DFT results

Task: estimate the r2SCAN, harmonic result for tetragonal Li$_{13}$Cr$_3$Mn$_2$Si$_{10}$HF$_{10}$ (space group P4mm).
Answer: frequency of the top phonon branch at Γ at the r2SCAN level, ignoring LO-TO splitting 1127 1/cm, largest-magnitude imaginary frequency in the r2SCAN phonon spectrum (shown as negative, 0 if none) -294 1/cm, frequency of the lowest-lying optic mode at the Brillouin-zone centre (r²SCAN, imaginary taken as negative) 34 1/cm, maximum phonon energy ħω_max (r²SCAN) 1127 1/cm and minimum r2SCAN phonon frequency at cell-doubling zone-boundary points (negative if imaginary) -294 1/cm